formula, system, functional, remark, C_Q(¹⁷O) [MHz]
amorphous InGaZnO4, "O atom (bonded to 1 In, 1 Ga and 2 Zn at 1.90 to 2.19 Å), defect-free, quenched sample 1", HSE06 on r2SCAN geometries, such values missed their lab check; a learned potential made the glass, 2.48